Computed values

DFT (PBEsol) gives an As atom occupying a S lattice site in a sheet of PtSSe (12.5% As doping) a vertical distance between the top and bottom atoms of 2.702 Å, an avg. dopant–NN distance (3 neighbors) of 2.445 Å and a per-atom area change ΔA/A<sub>0</sub> of 1.424 %.

DFT (PBEsol) gives a Sb atom occupying a S lattice site in a sheet of MoS<sub>2</sub> (12.5% Sb doping) a vertical distance between the top and bottom atoms of 3.659 Å, an avg. dopant–NN distance (3 neighbors) of 2.780 Å and a per-atom area change ΔA/A<sub>0</sub> of 0.583 %.

r2SCAN meta-GGA gives a P atom occupying a S lattice site in a sheet of InS (25% P doping) a vertical distance between the top and bottom atoms of 5.061 Å, an avg. dopant–NN distance (3 neighbors) of 2.498 Å and a per-atom area change ΔA/A<sub>0</sub> of 5.047 %.

PBE+D3(BJ) predicts that a two-dimensional crystal of VSn<sub>2</sub>S<sub>6</sub> [C2/m] (2 ML) has a vertical distance between the top and bottom atoms of 8.891 Å and a mean spacing of neighbouring layers of 5.636 Å.

r²SCAN+D3(BJ) predicts that a two-dimensional crystal of α-HgI<sub>2</sub> [P4<sub>2</sub>/nmc] (2 ML) (remark: doubtful) has a vertical distance between the top and bottom atoms of 9.933 Å.

DFT (PBEsol) predicts that the neutral I vacancy in a sheet of BaBrI (supercell size: 36 atoms) has a vertical distance between the top and bottom atoms of 3.659 Å, an average outward movement of the atoms coordinating the defect site of 0.087 Å and a largest displacement of a host atom of 0.346 Å.

r2SCAN meta-GGA predicts that a P atom occupying a S lattice site (1-fold site) in a sheet of Bi<sub>2</sub>OS<sub>2</sub> (12.5% P doping) has a vertical distance between the top and bottom atoms of 11.27 Å, a mean nearest-neighbor distance d<sub>NN</sub> of the dopant site of 2.570 Å and a per-atom area change ΔA/A<sub>0</sub> of -0.882 %.

DFT (PBEsol) gives the neutral Se vacancy (next to 3 Ga) in a sheet of ordered In<sub>0.5</sub>Ga<sub>0.5</sub>Se (supercell size: 48 atoms) a vertical distance between the top and bottom atoms of 3.693 Å, an average outward movement of the atoms coordinating the defect site of -0.174 Å and a largest displacement of a host atom of 0.407 Å.

DFT-LDA gives the neutral Zn vacancy in a sheet of ZnIn<sub>2</sub>S<sub>4</sub> (supercell size: 28 atoms) a vertical distance between the top and bottom atoms of 9.334 Å, an average outward movement of the atoms coordinating the defect site of 0.055 Å and a largest displacement of a host atom of 0.103 Å.

DFT (PBE) predicts that an As atom occupying an O lattice site (next to 1 S) in a sheet of HfZrSeS<sub>3</sub>O<sub>2</sub> (-2% in-plane biaxial strain, 25% As doping) has a vertical distance between the top and bottom atoms of 6.488 Å, a mean nearest-neighbor distance d<sub>NN</sub> of the dopant site of 2.255 Å and a per-atom area change ΔA/A<sub>0</sub> of 0.000 %.

DFT (PBEsol) gives a neutral Bi-on-Sb antisite in a sheet of SnBiSbTe4 (28-atom cell) a vertical distance between the top and bottom atoms of 11.13 Å, an average outward movement of the atoms coordinating the defect site of 0.059 Å and a largest displacement of a host atom of 0.093 Å.

DFT (PBEsol) gives Bi substituting for Ti in a sheet of TiSe2 (25% Bi) a vertical distance between the top and bottom atoms of 3.134 Å, an avg. dopant–NN distance (6 neighbors) of 2.802 Å and a per-atom area change ΔA/A<sub>0</sub> of 11.32 %.

DFT (PBEsol) gives a Cl atom occupying a S lattice site in a sheet of SnSSe (14.3% Cl doping) a vertical distance between the top and bottom atoms of 3.192 Å, an avg. dopant–NN distance (3 neighbors) of 2.797 Å and a per-atom area change ΔA/A<sub>0</sub> of 1.162 %.

DFT (PBEsol) predicts that a Tl atom occupying a Ge lattice site in a sheet of GeSe (12.5% Tl doping) has a vertical distance between the top and bottom atoms of 3.343 Å, an avg. dopant–NN distance (3 neighbors) of 3.053 Å and a per-atom area change ΔA/A<sub>0</sub> of -0.016 %.

DFT (PBE) predicts that a neutral Ga vacancy in a sheet of GaS (36-atom cell) has a vertical distance between the top and bottom atoms of 4.704 Å, an average outward movement of the atoms coordinating the defect site of 0.117 Å and a largest displacement of a host atom of 0.797 Å.

DFT (PBEsol) predicts that a neutral Te antisite on the Se site in a sheet of HfSeTe (supercell size: 48 atoms) has a vertical distance between the top and bottom atoms of 3.676 Å, an average outward movement of the atoms coordinating the defect site of 0.023 Å and a largest displacement of a host atom of 0.048 Å.

DFT (PBE) predicts that a Sb atom occupying a Ta lattice site in a sheet of TaSe<sub>2</sub> (14.3% Sb doping) has a vertical distance between the top and bottom atoms of 3.420 Å, an avg. dopant–NN distance (6 neighbors) of 2.807 Å and a per-atom area change ΔA/A<sub>0</sub> of 3.913 %.

DFT (PBEsol) predicts that the neutral Cl vacancy in a sheet of CdCl<sub>2</sub> (+0.8% in-plane biaxial strain, 36-atom supercell) has a vertical distance between the top and bottom atoms of 2.989 Å, an average outward movement of the atoms coordinating the defect site of -0.055 Å and a largest displacement of a host atom of 0.151 Å.

r2SCAN meta-GGA gives the neutral Hf vacancy (next to 5 S and 1 Se) in a sheet of ordered HfS<sub>1.5</sub>Se<sub>0.5</sub> (supercell size: 36 atoms) a vertical distance between the top and bottom atoms of 3.147 Å, an average outward movement of the atoms coordinating the defect site of -0.303 Å and a largest displacement of a host atom of 2.116 Å.

r²SCAN+D3(BJ) gives a sheet of LiOH [P4/nmm] (5 layers) a vertical distance between the top and bottom atoms of 20.18 Å and a mean spacing of neighbouring layers of 4.142 Å.

DFT (PBEsol) predicts that a neutral Sn antisite on the Se site (next to 1 Ge and 2 Sn) in a sheet of Sn<sub>2</sub>GeSe<sub>6</sub> (supercell size: 27 atoms) has a vertical distance between the top and bottom atoms of 3.788 Å, an average outward movement of the atoms coordinating the defect site of 0.256 Å and a largest displacement of a host atom of 0.582 Å.

r2SCAN meta-GGA gives a neutral niobium-on-tellurium antisite (next to 2 Nb and 1 W) in a sheet of WNbTe4 (cell size N_atoms = 36) a vertical distance between the top and bottom atoms of 4.156 Å, an average outward movement of the atoms coordinating the defect site of -0.082 Å and a largest displacement of a host atom of 0.302 Å.

DFT (PBEsol) gives S substituting for As (next to 2 Ge and 1 Si) in a sheet of Ge3Si3P4As2 (16.7% S) a vertical distance between the top and bottom atoms of 5.087 Å and an avg. dopant–NN distance (3 neighbors) of 2.329 Å.

DFT (PBEsol) gives a Ga atom occupying a Nb lattice site in a sheet of NbMoSe<sub>4</sub> (25% Ga doping) a vertical distance between the top and bottom atoms of 3.418 Å, an avg. dopant–NN distance (6 neighbors) of 2.607 Å and a per-atom area change ΔA/A<sub>0</sub> of -0.386 %.

DFT (PBEsol) gives a neutral S vacancy (site 2 of 3) in a sheet of Sn3SiS8 (24-atom cell) a vertical distance between the top and bottom atoms of 3.236 Å, an average outward movement of the atoms coordinating the defect site of 0.091 Å and a largest displacement of a host atom of 0.534 Å.

DFT (PBEsol) predicts that an I atom occupying a Se lattice site (site 1 of 3) in a sheet of As<sub>2</sub>Se<sub>3</sub> (5.56% I doping) has a vertical distance between the top and bottom atoms of 5.603 Å, a mean nearest-neighbor distance d<sub>NN</sub> of the dopant site of 2.780 Å and a per-atom area change ΔA/A<sub>0</sub> of 4.564 %.

PBE+D3(BJ) gives a two-dimensional crystal of LiPO<sub>2</sub>H<sub>2</sub> [C2/m] (1 ML) a vertical distance between the top and bottom atoms of 5.275 Å, a unit-cell edge length a of 5.254 Å and a unit-cell parameter b of 9.196 Å.

DFT (PBE) gives an As atom occupying a S lattice site in a sheet of ZrS<sub>2</sub> (+1% in-plane biaxial strain, 7.14% As doping) a vertical distance between the top and bottom atoms of 3.106 Å, an avg. dopant–NN distance (3 neighbors) of 2.720 Å and a per-atom area change ΔA/A<sub>0</sub> of 0.000 %.

DFT (PBEsol) predicts that a (100) film of BaHCl (about 9 Å thick, with Ca for the outermost Ba) has a vertical distance between the top and bottom atoms of 6.293 Å and a nearest-neighbour distance from a substitution site to the rest of the slab of 2.188 Å.

r2SCAN meta-GGA predicts that a Pt atom occupying a Ti lattice site in a sheet of TiOBr (12.5% Pt doping) has a vertical distance between the top and bottom atoms of 5.725 Å, an avg. dopant–NN distance (4 neighbors) of 2.717 Å and a per-atom area change ΔA/A<sub>0</sub> of -0.464 %.

DFT (PBE) predicts that a Zn atom occupying a Sb lattice site in a sheet of BiSbSeTe<sub>2</sub> (25% Zn doping) has a vertical distance between the top and bottom atoms of 7.206 Å, an avg. dopant–NN distance (6 neighbors) of 3.202 Å and a per-atom area change ΔA/A<sub>0</sub> of -0.602 %.

DFT (PBEsol) gives the neutral S vacancy in a sheet of PtS<sub>2</sub> (+2% in-plane biaxial strain, 36-atom supercell) a vertical distance between the top and bottom atoms of 2.355 Å, an average outward movement of the atoms coordinating the defect site of -0.013 Å and a largest displacement of a host atom of 0.049 Å.